First-principles data

1. orthorhombic SrErCuS3 (Cmcm, no. 63): DFT-r2SCAN field gradient Vzz (Sr) 2.28 ×10²¹ V/m², field gradient's asymmetry (Sr) 0.65, quadrupole coupling size (Sr) 16.8 MHz, highest NQR line (Sr) 2.71 MHz, field gradient Vzz (Cu) 1.24 ×10²¹ V/m², field gradient's asymmetry (Cu) 0.90
2. orthorhombic Y2AlSi (Amm2, no. 38): DFT-r2SCAN field gradient Vzz (Al) 1.28 ×10²¹ V/m², field gradient's asymmetry (Al) 0.47, quadrupole coupling size (Al) 4.54 MHz, highest NQR line (Al) 1.31 MHz, field gradient Vzz (Si) -1.02 ×10²¹ V/m², field gradient's asymmetry (Si) 0.00
3. rhombohedral Y2BiSe (R-3m, no. 166): r2SCAN+rVV10 field gradient Vzz (Se) -3.76 ×10²¹ V/m², field gradient's asymmetry (Se) 0.00
4. monoclinic CsK2Na3I6 (C2/m, no. 12): r2SCAN+rVV10 field gradient Vzz (Cs) -4.32 ×10²¹ V/m², field gradient's asymmetry (Cs) 0.69, quadrupole coupling size (Cs) 0.358 MHz, highest NQR line (Cs) 0.073 MHz, field gradient Vzz (K) -0.70 ×10²¹ V/m², field gradient's asymmetry (K) 0.29